Calculated properties

| Compound | Symmetry | System | Method | Remark | Ionisation energy [eV] | measured |
|---|---|---|---|---|---|---|
| (110) cubic InN surface | F$\bar{4}$3m | thickness t = 7.1 Å | DFT-PBEsol | - | 5.32 | - |
| Na$_{3}$PS$_{4}$ | - | (001)-oriented slab, roughly 14 angstroms thick, using the ordered phase's crystallographic axes, outermost sulfur atoms replaced by tellurium | HSE06@PBE | - | 6.14 | - |
| (010) orthorhombic ordered CuCl$_{0.5}$Br$_{0.5}$ surface | Pmc2$_{1}$ | thickness t = 6.6 Å | DFT (LDA) | - | 5.27 | - |
| InSb | - | (110)-oriented slab, about 9 Å thick, with arsenic in place of the outermost antimony | HSE06@PBE | - | 4.96 | - |
| ordered Sr$_{0.25}$Ca$_{0.75}$CdBr$_{4}$ | - | free-standing 2D crystal | DFT-PBE | - | 7.43 | - |
| (010) monoclinic ordered Ga$_{0.4}$Al$_{0.6}$As$_{0.4}$Sb$_{0.6}$ surface | Cm | thickness t = 4.3 Å | PW91 | - | 5.09 | - |
| (11$\bar{2}$0) rhombohedral MgInAlO$_{4}$ surface | R3m | thickness t = 6.6 Å | PBE0 | - | 7.22 | - |
| (010) monoclinic ordered Hf$_{0.5}$Zr$_{0.5}$S$_{2}$ surface | P2$_{1}$/c | thickness t = 12.5 Å | DFT-PBEsol | - | 6.42 | - |
| (11$\bar{2}$0) rhombohedral ordered In$_{0.5}$Al$_{0.5}$Sb surface | R3m | thickness t = 9.0 Å | DFT-PBE | - | 4.74 | - |
| (100) orthorhombic IrSbTe surface | Pca2$_{1}$ | thickness t = 9.6 Å | HSE06@PBE | doubtful: the step to a band edge, which was taken from another method's bands, may not hold here | 5.08 | - |
| monoclinic As$_{2}$Te$_{3}$ | C2/m | free-standing 2D crystal, 2-layer stack | PBE+D3 | - | 4.70 | - |
| (11$\bar{2}$0) trigonal In$_{2}$GaAs$_{3}$ surface | P3m1 | thickness t = 8.4 Å | DFT (r2SCAN) | - | 5.17 | - |
| 1T-SnSe$_{2}$ | - | free-standing 2D crystal, 5-layer stack | DFT (LDA) | - | 6.03 | - |
| (11$\bar{2}$0) Si-XII surface | - | H-terminated 7.1 Å slab | AM05 | - | 4.75 | - |
| LuF3 | P-3m1 | (11-20) surface, 5.8 Å film | PW91 | - | 7.73 | - |
| hexagonal Na3Bi | P63/mmc | (0001) surface, 14.4 Å film | hybrid DFT (HSE06) | - | 3.10 | - |
| ordered Al$_{0.5}$Ga$_{0.5}$Te | - | free-standing 2D crystal | DFT (LDA) | - | 5.18 | - |
| TiO2-II | Pbcn | (100) surface, 4.5 Å film | PBE0 | - | 9.42 | TiO2 (anatase, I41/amd): ionisation energy = 7.3 eV (valence band maximum relative to vacuum) |
| (110) orthorhombic TlPbI$_{3}$ surface | Cmcm | thickness t = 4.4 Å | DFT-PBEsol | - | 6.05 | - |
| Ba2YNbO6 | Fm-3m | (110) surface, 6.0 Å film | DFT-PBE | - | 5.01 | - |
| InGa2AsSb2 | P3m1 | (11-20) surface, 6.6 Å film | DFT-PBE | - | 4.77 | - |
| ZrO2 | Pca21 | (100) surface, 7.9 Å film | rSCAN | doubtful: a label or description may not fit the structure that was computed | 7.71 | - |
| rhombohedral BiSbSeTe$_{2}$ | R3m | free-standing 2D crystal, 2-layer stack | DFT (LDA) | doubtful | 5.60 | - |
| (11$\bar{2}$0) rhombohedral ordered Rb$_{0.5}$K$_{0.5}$Cl surface | R$\bar{3}$m | thickness t = 9.0 Å | DFT-PBEsol | - | 5.76 | - |